Calculated properties

Q: What does PBE0@PBE give for ordered W$_{0.5}$Mo$_{0.5}$Se$_{0.5}$Te$_{1.5}$ [P3m1]?
A: The calculated smallest direct gap is 1.908 eV.

Q: What does PBEsol give for Rb$_{2}$PdF$_{6}$ [Fm$\bar{3}$m] ((001) plane strained biaxially by -1%)?
A: The calculated smallest direct gap is 2.212 eV.

Q: What does PBEsol give for ordered Mo$_{0.5}$W$_{0.5}$O$_{3}$ [P4mm] (-3.6% axial strain in the [110] direction) (remark: doubtful: the cells may differ in a second way, such as a distortion that only some of them made, so their differences needn't come from the stated change)?
A: The calculated smallest direct gap is 0.385 eV.

Task: estimate the r2SCAN result for α-GaAsO$_{4}$ [P3$_{1}$21].
Answer: calculated smallest direct gap 3.724 eV

Q: What does PBE give for YScAl$_{2}$N$_{4}$ [Pmm2] ((100) plane strained biaxially by -0.75%)?
A: The calculated smallest direct gap is 0.968 eV.

Q: What does GW (G0W0@LDA) give for B2 LiCl?
A: The calculated smallest direct gap is 7.595 eV.
Experimentally, LiCl (NaCl structure, Fm-3m) has a band gap of 9.4 eV.

Task: estimate the GW (G0W0@PBE) result for CdI2-type SnSe$_{2}$.
Answer: calculated smallest direct gap 1.331 eV
Experiment gives it a smallest direct gap of 1.62 eV (CdI2 type (C6), direct transition, optical absorption).

Task: estimate the revTPSS result for CaTiO$_{3}$ [Pm$\bar{3}$m] (in the unit cell of SrTiO$_{3}$).
Answer: calculated smallest direct gap 2.378 eV
In the lab, unstrained CaTiO3 (orthorhombic perovskite, Pnma) shows a smallest direct gap of 3.5 eV (Gamma-Gamma, approximate).

Task: estimate the HSE06@PBE result for Sr$_{2}$OCl$_{2}$ [Cmmm] (pressure: 6 GPa).
Answer: calculated smallest direct gap 5.391 eV

Task: estimate the HSE06@PBE result for ordered ZnS$_{0.625}$Se$_{0.375}$ [P3m1] (-2% axial strain in the [1$\bar{1}$00] direction).
Answer: calculated smallest direct gap 2.412 eV

Task: estimate the HSE06@PBE result for PbZrO3 [Amm2] (-2% biaxial strain in the (001) plane).
Answer: calculated smallest direct gap 4.137 eV

Task: estimate the PBE+D3(BJ)-ATM result for BaSrHf2O6 [P4/mmm] (+1% uniaxial strain along [010]).
Answer: calculated smallest direct gap 3.821 eV